Computed values

MnPd₇ in Fm3̄m, No. 225 by r2SCAN meta-GGA → electric field gradient V_zz at Mn 0.00 ×10²¹ V/m²
CaSnF6 in Fm-3m by r2SCAN meta-GGA → electric field gradient V_zz at Ca 0.00 ×10²¹ V/m², electric field gradient V_zz at Sn 0.00 ×10²¹ V/m², electric field gradient V_zz at F 12.1 ×10²¹ V/m², EFG asymmetry (F) 0.00
CsTlAsH in P3m1, No. 156 by r2SCAN+rVV10 → electric field gradient V_zz at Cs -1.36 ×10²¹ V/m², EFG asymmetry (Cs) 0.00, absolute value of the nuclear quadrupole coupling constant of cesium 0.113 MHz, position of the highest-frequency peak in the cesium NQR spectrum 0.024 MHz, electric field gradient V_zz at Tl -10.4 ×10²¹ V/m², EFG asymmetry (Tl) 0.00
C₄H₇BrINS₂ in Cc, No. 9 by r2SCAN+rVV10 → electric field gradient V_zz at N -7.09 ×10²¹ V/m², EFG asymmetry (N) 0.11, absolute value of the nuclear quadrupole coupling constant of nitrogen 3.50 MHz, position of the highest-frequency peak in the nitrogen NQR spectrum 2.73 MHz, electric field gradient V_zz at I 150 ×10²¹ V/m², EFG asymmetry (I) 0.04
Ti₃TaNi₁₂ in P4/mmm, No. 123 by r2SCAN meta-GGA → electric field gradient V_zz at Ta 3.31 ×10²¹ V/m², EFG asymmetry (Ta) 0.00, absolute value of the nuclear quadrupole coupling constant of tantalum 254 MHz, position of the highest-frequency peak in the tantalum NQR spectrum 54.4 MHz
NbSb₃O₈ in Pc, No. 7 by r2SCAN meta-GGA → electric field gradient V_zz at Nb 8.81 ×10²¹ V/m², EFG asymmetry (Nb) 0.25, absolute value of the nuclear quadrupole coupling constant of niobium 68.2 MHz, position of the highest-frequency peak in the niobium NQR spectrum 11.3 MHz
Zr₂ZnSb₃ in P4̄m2, No. 115 by r2SCAN meta-GGA → electric field gradient V_zz at Zr 2.06 ×10²¹ V/m², EFG asymmetry (Zr) 0.00, absolute value of the nuclear quadrupole coupling constant of zirconium 8.76 MHz, position of the highest-frequency peak in the zirconium NQR spectrum 2.63 MHz, electric field gradient V_zz at Zn -0.55 ×10²¹ V/m², EFG asymmetry (Zn) 0.00
NbNiP₂ in P6₃/mmc, No. 194 by r2SCAN meta-GGA → electric field gradient V_zz at Nb -3.44 ×10²¹ V/m², EFG asymmetry (Nb) 0.00, absolute value of the nuclear quadrupole coupling constant of niobium 26.6 MHz, position of the highest-frequency peak in the niobium NQR spectrum 4.44 MHz, electric field gradient V_zz at Ni -1.29 ×10²¹ V/m², EFG asymmetry (Ni) 0.00
FrNiCoF₆ in Imma, No. 74 by r2SCAN+U → electric field gradient V_zz at Fr -3.54 ×10²¹ V/m², EFG asymmetry (Fr) 0.55, electric field gradient V_zz at Ni -3.59 ×10²¹ V/m², EFG asymmetry (Ni) 0.06, absolute value of the nuclear quadrupole coupling constant of nickel 14.1 MHz, position of the highest-frequency peak in the nickel NQR spectrum 7.04 MHz
C14H13N3O7Zn in P-1 by r2SCAN+rVV10 → electric field gradient V_zz at Zn 6.06 ×10²¹ V/m², EFG asymmetry (Zn) 0.16, absolute value of the nuclear quadrupole coupling constant of zinc 17.9 MHz, position of the highest-frequency peak in the zinc NQR spectrum 5.33 MHz
Zr₃TlS in Cmcm, No. 63 by r2SCAN meta-GGA → electric field gradient V_zz at Tl 21.8 ×10²¹ V/m², EFG asymmetry (Tl) 0.50, electric field gradient V_zz at S -1.74 ×10²¹ V/m², EFG asymmetry (S) 0.49, absolute value of the nuclear quadrupole coupling constant of sulfur 2.93 MHz, position of the highest-frequency peak in the sulfur NQR spectrum 1.52 MHz
SrHg₂O₂Cl₂ in P2₁/c, No. 14 by r2SCAN meta-GGA → electric field gradient V_zz at Sr 4.17 ×10²¹ V/m², EFG asymmetry (Sr) 0.99, absolute value of the nuclear quadrupole coupling constant of strontium 30.7 MHz, position of the highest-frequency peak in the strontium NQR spectrum 4.69 MHz
Zr₂Co₃Ru in P6₃/mmc, No. 194 by r2SCAN meta-GGA → electric field gradient V_zz at Zr -0.48 ×10²¹ V/m², EFG asymmetry (Zr) 0.00, absolute value of the nuclear quadrupole coupling constant of zirconium 2.05 MHz, position of the highest-frequency peak in the zirconium NQR spectrum 0.615 MHz, electric field gradient V_zz at Co 0.44 ×10²¹ V/m², EFG asymmetry (Co) 0.87
Li₄MnSn₂Se₇ in Cc, No. 9 by r2SCAN+rVV10 → electric field gradient V_zz at Mn 0.88 ×10²¹ V/m², EFG asymmetry (Mn) 0.81, absolute value of the nuclear quadrupole coupling constant of manganese 7.04 MHz, position of the highest-frequency peak in the manganese NQR spectrum 1.92 MHz
TaPd3Au in C2/m by r2SCAN meta-GGA → electric field gradient V_zz at Ta 10.2 ×10²¹ V/m², EFG asymmetry (Ta) 0.60, absolute value of the nuclear quadrupole coupling constant of tantalum 785 MHz, position of the highest-frequency peak in the tantalum NQR spectrum 162 MHz
K₂CeSc₂S₆ in C2/m, No. 12 by r2SCAN+rVV10 → electric field gradient V_zz at K -2.05 ×10²¹ V/m², EFG asymmetry (K) 0.03, absolute value of the nuclear quadrupole coupling constant of potassium 2.99 MHz, position of the highest-frequency peak in the potassium NQR spectrum 1.50 MHz, electric field gradient V_zz at Ce 8.07 ×10²¹ V/m², EFG asymmetry (Ce) 0.01